* hafnium impurity at the CSL Σ5 (210)[001] symmetric tilt boundary in fcc rhodium, most energetically favourable site, 1 impurity atom per 0.81 nm²: r²SCAN distance from the Hf solute to the nearest Rh atom 2.67 Å, net Bader charge of the Hf solute 1.81 e, Voronoi volume VV of solute Hf 16.1 Å^3